Relaxed structures from a DFT study of Ge on Si's site at the perfect 60° dislocation in Si (Fd-3m)

They can include metastable forms and reference structures, such as a clean host or a free molecule. Learned potentials proposed many of the starting structures, and made any amorphous part.

The defect in the dipole's cell (GeSi575), relaxed in r2SCAN:
576
Lattice="18.2425 -18.9558 -1.0481 21.6862 18.9558 0.6063 0 0 15.3992" pbc="T T T"
Si 23.821 -0.4 -0.182
Si 25.959 0.446 -0.193
Si 17.626 -2.762 -0.061
Si 19.821 -16.201 0.008
Si 22.107 -15.403 0.021
Si 20.048 -6.723 0.05
Si 22.26 -5.925 0.048
Si 15.477 -3.598 0.006
Si 22.105 -3.56 -0.034
Si 24.312 -2.738 -0.015
Si 15.483 -15.431 0.064
Si 15.637 -13.08 0.133
Si 22.272 -13.035 0.07
Si 24.546 -12.273 0.111
Si 17.842 -12.25 0.087
Si 17.89 -9.891 0.105
Si 24.592 -9.879 0.108
Si 20.101 -9.086 0.081
Si 13.499 -6.833 0.144
Si 26.839 -6.657 0.122
Si 15.641 -5.951 0.086
Ge 29.103 -3.297 0.135
Si 11.299 -3.18 0.142
Si 13.54 -9.151 0.173
Si 26.847 -9.081 0.167
Si 29.097 -5.794 0.186
Si 11.34 -9.881 0.341
Si 10.893 -0.932 0.33
Si 31.583 -2.622 0.351
Si 32.24 -0.313 0.444
Si 9.128 -6.143 0.481
Si 38.795 -0.425 0.51
Si 34.512 0.403 0.514
Si 6.913 -6.784 0.603
Si 9.144 -3.857 0.586
Si 34.951 2.737 0.727
Si 4.991 -2.747 0.755
Si 30.793 3.843 0.895
Si 33.024 6.769 0.878
Si 5.435 -0.412 0.967
Si 7.71 0.309 1.037
Si 1.145 0.411 0.972
Si 30.809 6.129 1
Si 8.4 2.618 1.132
Si 28.597 9.867 1.14
Si 29.044 0.916 1.151
Si 28.638 3.164 1.34
Si 10.842 3.288 1.341
Si 10.841 5.742 1.296
Si 26.437 6.819 1.337
Si 13.088 9.058 1.314
Si 26.397 9.137 1.308
Si 24.302 13.068 1.348
Si 17.677 5.911 1.432
Si 24.295 5.938 1.395
Si 13.095 6.632 1.359
Si 19.888 6.709 1.431
Si 19.837 9.072 1.4
Si 15.344 9.86 1.373
Si 22.048 9.877 1.376
Si 22.096 12.237 1.394
Si 15.391 12.255 1.371
Si 17.665 13.02 1.411
Si 24.458 15.419 1.417
Si 15.623 2.724 1.495
Si 22.309 2.748 1.543
Si 17.83 3.546 1.515
Si 24.458 3.585 1.475
Si 17.833 15.388 1.461
Si 20.119 16.187 1.474
Si 13.976 -0.459 1.674
Si 20.538 -0.413 1.727
Si 16.114 0.387 1.663
Si 22.714 0.406 1.735
Si 27.179 -0.285 1.76
Si 18.757 -15.399 1.945
Si 18.755 -3.569 1.88
Si 25.537 -3.497 1.947
Si 14.376 -2.809 1.926
Si 20.939 -2.761 1.869
Si 16.521 -16.237 1.968
Si 18.928 -13.039 2.001
Si 21.167 -12.238 1.996
Si 21.219 -9.871 2.005
Si 16.795 -9.098 2.036
Si 23.457 -9.081 2.022
Si 16.738 -6.745 2.011
Si 23.42 -6.701 1.985
Si 18.922 -5.929 1.967
Si 25.654 -5.883 2.023
Si 12.364 -3.908 2.046
Si 27.766 -2.595 2.027
Si 14.575 -12.262 2.066
Si 14.611 -9.925 2.095
Si 27.974 -9.924 2.111
Si 30.231 -6.628 2.139
Si 12.435 -6.19 2.122
Si 32.52 -5.882 2.244
Si 10.236 -9.163 2.304
Si 32.65 -3.495 2.288
Si 34.994 -2.762 2.349
Si 31.169 0.714 2.265
Si 10.23 -6.863 2.366
Si 35.502 -0.43 2.436
Si 8.125 -2.952 2.546
Si 37.771 0.381 2.454
Si 5.865 -5.963 2.551
Si 5.938 -3.637 2.648
Si 33.955 3.615 2.669
Si 10.846 -0.899 2.775
Si 31.751 2.938 2.761
Si 34.055 5.945 2.774
Si 2.189 -0.399 2.897
Si 4.478 0.405 2.936
Si 8.568 -0.67 2.958
Si 4.952 2.742 2.994
Si 29.716 6.828 2.976
Si 29.697 9.131 3.036
Si 7.299 3.464 3.059
Si 7.419 5.855 3.093
Si 27.55 6.05 3.243
Si 9.708 6.596 3.197
Si 11.964 9.896 3.223
Si 25.308 9.936 3.226
Si 12.15 2.623 3.322
Si 14.286 5.875 3.306
Si 16.521 6.69 3.345
Si 23.19 6.728 3.319
Si 16.482 9.071 3.308
Si 23.136 9.083 3.294
Si 18.721 9.859 3.325
Si 18.774 12.227 3.334
Si 25.344 12.262 3.259
Si 21.014 13.028 3.33
Si 25.556 2.802 3.419
Si 14.396 3.492 3.384
Si 21.175 3.558 3.448
Si 27.644 3.725 3.372
Si 21.007 5.917 3.363
Si 21.191 15.389 3.388
Si 23.434 16.219 3.371
Si 12.69 0.304 3.502
Si 18.993 2.747 3.462
Si 17.222 -0.425 3.63
Si 19.384 0.4 3.623
Si 23.924 -0.389 3.683
Si 26.089 0.495 3.687
Si 22.105 -3.554 3.816
Si 17.634 -2.768 3.795
Si 24.319 -2.738 3.84
Si 19.821 -16.197 3.859
Si 15.465 -15.432 3.9
Si 22.104 -15.395 3.87
Si 22.271 -13.029 3.919
Si 17.84 -12.252 3.934
Si 20.1 -9.085 3.929
Si 20.05 -6.72 3.896
Si 15.64 -5.957 3.941
Si 22.262 -5.922 3.897
Si 15.488 -3.603 3.851
Si 11.221 -2.999 3.856
Si 15.63 -13.078 3.971
Si 24.545 -12.267 3.958
Si 17.888 -9.891 3.954
Si 24.592 -9.874 3.956
Si 26.848 -9.076 4.015
Si 13.512 -6.873 4.049
Si 26.838 -6.651 3.97
Si 29.088 -5.762 4.03
Si 29.076 -3.309 3.986
Si 13.543 -9.183 4.053
Si 11.337 -9.905 4.197
Si 31.505 -2.638 4.188
Si 32.059 -0.302 4.205
Si 9.137 -6.097 4.318
Si 34.403 0.41 4.323
Si 6.923 -6.756 4.445
Si 9.136 -3.799 4.41
Si 38.807 -0.431 4.365
Si 5.016 -2.748 4.621
Si 34.923 2.734 4.56
Si 33.014 6.742 4.736
Si 1.134 0.418 4.816
Si 30.801 3.785 4.77
Si 5.536 -0.423 4.858
Si 30.8 6.083 4.862
Si 7.88 0.288 4.975
Si 8.433 2.624 4.993
Si 28.6 9.891 4.984
Si 26.424 6.859 5.132
Si 26.394 9.169 5.128
Si 10.857 3.296 5.2
Si 10.848 5.746 5.15
Si 24.296 5.945 5.24
Si 13.099 6.633 5.212
Si 13.09 9.057 5.167
Si 15.345 9.859 5.225
Si 22.048 9.878 5.227
Si 22.098 12.238 5.247
Si 15.393 12.252 5.224
Si 24.308 13.064 5.21
Si 15.612 2.724 5.343
Si 28.716 2.985 5.325
Si 24.446 3.591 5.331
Si 17.673 5.907 5.284
Si 19.886 6.706 5.284
Si 19.836 9.071 5.252
Si 17.667 13.015 5.262
Si 17.839 15.381 5.314
Si 24.473 15.418 5.281
Si 20.12 16.184 5.324
Si 22.301 2.754 5.386
Si 17.827 3.54 5.366
Si 13.844 -0.504 5.497
Si 16.01 0.375 5.498
Si 20.55 -0.414 5.558
Si 22.713 0.411 5.55
Si 18.759 -3.572 5.734
Si 20.94 -2.761 5.72
Si 27.245 -0.318 5.679
Si 16.505 -16.234 5.81
Si 18.749 -15.403 5.793
Si 21.164 -12.241 5.847
Si 23.415 -6.705 5.836
Si 18.929 -5.931 5.818
Si 12.292 -3.739 5.809
Si 25.538 -3.507 5.797
Si 14.378 -2.812 5.763
Si 18.924 -13.042 5.851
Si 14.593 -12.276 5.922
Si 21.216 -9.873 5.856
Si 16.8 -9.096 5.886
Si 23.455 -9.086 5.873
Si 16.746 -6.742 5.862
Si 12.387 -6.064 5.938
Si 25.65 -5.891 5.875
Si 27.785 -2.637 5.862
Si 14.629 -9.951 5.954
Si 27.975 -9.917 5.96
Si 30.228 -6.612 5.983
Si 10.24 -9.146 6.145
Si 32.517 -5.87 6.088
Si 32.638 -3.478 6.122
Si 10.221 -6.843 6.205
Si 34.986 -2.756 6.188
Si 35.461 -0.419 6.245
Si 31.369 0.656 6.223
Si 37.75 0.385 6.284
Si 5.882 -5.958 6.407
Si 8.187 -2.951 6.42
Si 29.09 0.884 6.405
Si 5.983 -3.628 6.512
Si 33.999 3.622 6.533
Si 31.812 2.937 6.634
Si 34.072 5.949 6.63
Si 2.169 -0.394 6.728
Si 4.439 0.417 6.746
Si 4.952 2.748 6.835
Si 29.707 6.849 6.815
Si 8.77 -0.727 6.916
Si 7.299 3.479 6.9
Si 7.418 5.866 6.938
Si 29.701 9.149 6.876
Si 9.708 6.605 7.045
Si 27.572 3.894 7.135
Si 27.501 6.176 7.059
Si 23.142 9.085 7.145
Si 11.963 9.907 7.07
Si 25.326 9.911 7.086
Si 25.362 12.248 7.115
Si 12.152 2.592 7.18
Si 14.393 3.482 7.238
Si 14.283 5.867 7.159
Si 21.014 5.915 7.214
Si 16.517 6.686 7.196
Si 23.198 6.732 7.169
Si 16.48 9.066 7.159
Si 18.718 9.856 7.176
Si 18.771 12.224 7.186
Si 21.01 13.025 7.18
Si 21.184 15.385 7.238
Si 23.42 16.224 7.214
Si 18.996 2.747 7.312
Si 25.559 2.796 7.255
Si 21.179 3.555 7.301
Si 17.22 -0.42 7.446
Si 12.753 0.278 7.425
Si 23.821 -0.401 7.517
Si 19.396 0.399 7.453
Si 25.959 0.445 7.507
Si 17.625 -2.762 7.638
Si 19.821 -16.201 7.707
Si 22.107 -15.403 7.72
Si 20.048 -6.723 7.749
Si 22.259 -5.926 7.748
Si 15.476 -3.598 7.706
Si 22.104 -3.56 7.665
Si 24.312 -2.739 7.685
Si 15.48 -15.433 7.764
Si 15.635 -13.082 7.833
Si 22.273 -13.034 7.77
Si 17.841 -12.251 7.787
Si 24.547 -12.271 7.81
Si 17.889 -9.891 7.805
Si 24.594 -9.876 7.807
Si 20.1 -9.086 7.78
Si 13.499 -6.833 7.844
Si 26.842 -6.648 7.821
Si 15.641 -5.951 7.786
Si 29.094 -3.303 7.838
Si 11.299 -3.18 7.842
Si 13.539 -9.151 7.873
Si 26.85 -9.075 7.866
Si 29.095 -5.757 7.885
Si 11.34 -9.881 8.041
Si 31.537 -2.633 8.049
Si 10.893 -0.932 8.03
Si 32.228 -0.324 8.143
Si 9.128 -6.143 8.181
Si 38.794 -0.426 8.209
Si 34.503 0.397 8.214
Si 6.913 -6.784 8.303
Si 9.144 -3.857 8.286
Si 34.947 2.733 8.426
Si 4.992 -2.747 8.454
Si 30.793 3.843 8.594
Si 33.024 6.769 8.578
Si 5.435 -0.411 8.667
Si 7.71 0.309 8.737
Si 1.145 0.412 8.671
Si 30.809 6.128 8.7
Si 8.4 2.619 8.832
Si 28.597 9.867 8.84
Si 29.044 0.917 8.85
Si 28.638 3.165 9.039
Si 10.842 3.289 9.041
Si 10.841 5.742 8.995
Si 26.437 6.819 9.037
Si 13.087 9.06 9.014
Si 26.397 9.137 9.007
Si 24.302 13.068 9.048
Si 17.677 5.911 9.132
Si 24.295 5.938 9.094
Si 13.094 6.633 9.059
Si 19.888 6.709 9.131
Si 19.837 9.072 9.1
Si 15.343 9.861 9.073
Si 22.048 9.877 9.076
Si 22.096 12.236 9.094
Si 15.39 12.257 9.07
Si 17.664 13.02 9.111
Si 24.459 15.419 9.116
Si 15.623 2.723 9.195
Si 22.309 2.748 9.242
Si 17.83 3.545 9.215
Si 24.457 3.586 9.173
Si 17.831 15.388 9.16
Si 20.118 16.187 9.173
Si 13.975 -0.459 9.374
Si 20.537 -0.413 9.426
Si 16.114 0.386 9.362
Si 22.713 0.406 9.433
Si 27.182 -0.291 9.454
Si 18.756 -15.4 9.644
Si 18.754 -3.569 9.579
Si 25.542 -3.497 9.642
Si 14.376 -2.809 9.626
Si 20.937 -2.761 9.567
Si 16.52 -16.238 9.667
Si 18.928 -13.039 9.7
Si 21.167 -12.238 9.695
Si 21.219 -9.87 9.705
Si 16.795 -9.099 9.735
Si 23.457 -9.081 9.722
Si 16.737 -6.745 9.711
Si 23.419 -6.701 9.685
Si 18.921 -5.929 9.666
Si 25.653 -5.883 9.722
Si 12.364 -3.908 9.746
Si 27.783 -2.606 9.695
Si 14.575 -12.263 9.766
Si 14.611 -9.926 9.794
Si 27.974 -9.922 9.81
Si 30.229 -6.62 9.835
Si 12.435 -6.19 9.821
Si 32.518 -5.88 9.943
Si 10.236 -9.163 10.004
Si 32.638 -3.493 9.982
Si 34.987 -2.762 10.046
Si 31.168 0.713 9.965
Si 10.23 -6.863 10.066
Si 35.5 -0.431 10.135
Si 8.125 -2.952 10.246
Si 37.77 0.38 10.153
Si 5.865 -5.963 10.251
Si 5.939 -3.637 10.347
Si 33.955 3.614 10.369
Si 10.846 -0.899 10.475
Si 31.75 2.937 10.46
Si 34.055 5.944 10.473
Si 2.19 -0.398 10.596
Si 4.478 0.405 10.635
Si 8.568 -0.67 10.658
Si 4.953 2.742 10.693
Si 29.716 6.828 10.675
Si 29.697 9.131 10.736
Si 7.299 3.464 10.759
Si 7.42 5.856 10.792
Si 27.55 6.05 10.942
Si 9.708 6.598 10.896
Si 11.963 9.902 10.92
Si 25.308 9.936 10.926
Si 12.15 2.623 11.021
Si 14.287 5.875 11.004
Si 16.521 6.691 11.044
Si 23.19 6.728 11.019
Si 16.482 9.071 11.007
Si 23.136 9.082 10.994
Si 18.721 9.858 11.024
Si 18.774 12.227 11.033
Si 25.344 12.262 10.959
Si 21.014 13.028 11.029
Si 25.556 2.802 11.115
Si 14.397 3.492 11.083
Si 21.175 3.558 11.147
Si 27.644 3.725 11.071
Si 21.007 5.916 11.062
Si 21.192 15.389 11.086
Si 23.435 16.22 11.07
Si 12.69 0.304 11.202
Si 18.993 2.747 11.161
Si 17.221 -0.425 11.33
Si 19.384 0.4 11.322
Si 23.923 -0.389 11.381
Si 26.088 0.495 11.379
Si 22.105 -3.554 11.512
Si 17.634 -2.768 11.495
Si 24.318 -2.738 11.534
Si 19.821 -16.197 11.558
Si 15.465 -15.432 11.6
Si 22.104 -15.395 11.569
Si 22.271 -13.029 11.618
Si 17.84 -12.252 11.634
Si 20.1 -9.085 11.628
Si 20.049 -6.72 11.596
Si 15.64 -5.958 11.641
Si 22.262 -5.922 11.596
Si 15.488 -3.603 11.551
Si 11.221 -2.999 11.555
Si 15.629 -13.078 11.671
Si 24.545 -12.267 11.657
Si 17.888 -9.891 11.653
Si 24.592 -9.875 11.655
Si 26.848 -9.076 11.715
Si 13.512 -6.873 11.748
Si 26.838 -6.651 11.669
Si 29.088 -5.762 11.73
Si 29.078 -3.31 11.672
Si 13.543 -9.184 11.752
Si 11.337 -9.906 11.896
Si 31.505 -2.637 11.889
Si 32.059 -0.301 11.906
Si 9.137 -6.097 12.018
Si 34.403 0.41 12.023
Si 6.923 -6.756 12.144
Si 9.136 -3.799 12.11
Si 38.807 -0.431 12.064
Si 5.016 -2.748 12.32
Si 34.923 2.735 12.26
Si 33.014 6.742 12.436
Si 1.134 0.418 12.515
Si 30.8 3.784 12.47
Si 5.536 -0.423 12.557
Si 30.8 6.083 12.562
Si 7.88 0.288 12.675
Si 8.433 2.624 12.692
Si 28.6 9.891 12.684
Si 10.848 5.746 12.849
Si 26.425 6.859 12.832
Si 26.394 9.169 12.828
Si 10.857 3.296 12.899
Si 24.296 5.944 12.939
Si 13.099 6.633 12.909
Si 13.09 9.057 12.863
Si 15.345 9.859 12.924
Si 22.048 9.877 12.927
Si 22.098 12.238 12.946
Si 15.393 12.252 12.922
Si 24.308 13.064 12.909
Si 15.612 2.724 13.042
Si 28.715 2.983 13.025
Si 24.447 3.59 13.029
Si 17.674 5.907 12.984
Si 19.886 6.706 12.984
Si 19.836 9.071 12.951
Si 17.667 13.015 12.961
Si 17.84 15.381 13.008
Si 24.473 15.418 12.98
Si 20.121 16.184 13.02
Si 22.301 2.754 13.085
Si 17.827 3.54 13.065
Si 13.844 -0.504 13.197
Si 16.01 0.375 13.197
Si 22.713 0.411 13.25
Si 20.55 -0.414 13.257
Si 18.76 -3.572 13.433
Si 20.942 -2.761 13.418
Si 27.24 -0.309 13.371
Si 16.506 -16.233 13.509
Si 18.749 -15.403 13.492
Si 21.164 -12.242 13.547
Si 23.416 -6.705 13.535
Si 18.93 -5.93 13.517
Si 12.292 -3.739 13.509
Si 25.531 -3.507 13.491
Si 14.378 -2.812 13.463
Si 27.766 -2.626 13.525
Si 18.924 -13.042 13.55
Si 14.593 -12.276 13.621
Si 21.216 -9.873 13.555
Si 16.8 -9.096 13.586
Si 23.455 -9.086 13.572
Si 16.746 -6.742 13.561
Si 12.387 -6.064 13.637
Si 25.65 -5.891 13.574
Si 14.629 -9.95 13.654
Si 27.975 -9.919 13.659
Si 30.231 -6.622 13.679
Si 10.239 -9.146 13.844
Si 32.519 -5.871 13.788
Si 32.65 -3.479 13.816
Si 10.221 -6.843 13.905
Si 34.994 -2.756 13.884
Si 35.464 -0.418 13.944
Si 31.369 0.657 13.923
Si 37.752 0.385 13.983
Si 5.882 -5.958 14.107
Si 8.186 -2.951 14.119
Si 29.09 0.882 14.106
Si 5.983 -3.628 14.211
Si 33.999 3.623 14.233
Si 31.812 2.938 14.334
Si 34.073 5.949 14.329
Si 2.169 -0.394 14.427
Si 4.439 0.416 14.445
Si 4.951 2.747 14.534
Si 29.707 6.849 14.514
Si 8.77 -0.727 14.615
Si 7.299 3.478 14.599
Si 7.418 5.865 14.637
Si 29.7 9.149 14.576
Si 9.708 6.603 14.745
Si 27.573 3.893 14.835
Si 27.502 6.175 14.759
Si 23.142 9.085 14.845
Si 11.965 9.901 14.766
Si 25.326 9.911 14.786
Si 25.362 12.248 14.814
Si 12.152 2.592 14.88
Si 14.393 3.482 14.937
Si 14.283 5.867 14.857
Si 21.015 5.915 14.913
Si 16.517 6.686 14.895
Si 23.199 6.731 14.869
Si 16.48 9.066 14.858
Si 18.718 9.856 14.875
Si 18.771 12.224 14.885
Si 21.01 13.025 14.879
Si 21.183 15.385 14.936
Si 23.419 16.224 14.913
Si 18.996 2.747 15.011
Si 25.559 2.796 14.955
Si 21.18 3.555 15
Si 17.221 -0.42 15.145
Si 12.753 0.278 15.125
Si 19.396 0.399 15.153
